Calculations on Sc2ZnN [Cmcm, orthorhombic] with r²SCAN yield an equilibrium crystal shape (ECS) elongation of 1.11, a degree of flatness of the equilibrium particle shape of 1.02, a dominant facet family's share of the equilibrium crystal shape (ECS) area of 48 %, an average surface energy of the equilibrium crystal shape of 1.46 J m⁻², a 5 nm particle formation energy of -1.054 eV atom⁻¹ and a sphericity Ψ of the equilibrium particle shape of 0.90.
Calculations on a vacant zinc site in ZnAlON [Pmc21, orthorhombic] with r2SCAN+rVV10, against HSE06's band edges yield a donor level below the CBM of 3.23 eV.
With HSE06, we obtain for TlSbCl4 [P21/c] a theoretical energy gap of 4.0 eV.
Calculations on Be2Sn2As3P [C2] with r2SCANh yield a theoretical direct gap Eg^dir of 1.66 eV, a bandgap calculated with spin–orbit coupling (SOC) of 1.37 eV, a density of 4.94 g cm⁻³ and a ΔE vs. competing phases of 4 meV/atom.
Calculations on the (041) face of BaPtIn2 [Cmcm, orthorhombic] with r²SCAN yield a surface energy of 0.7 J m⁻².
With r²SCAN, we obtain for ThCr2Si2-type YIr2Si2 an E_form of -1.2 eV atom⁻¹.
Calculations on the (10-11) surface of Pd20Sb7 [R-3] with r2SCAN+rVV10 yield a surface energy of 1.6 J m⁻².
With r²SCAN, we obtain for the (310) surface of MgNb2O6 [Pbcn] a surface energy of 1.2 J m⁻².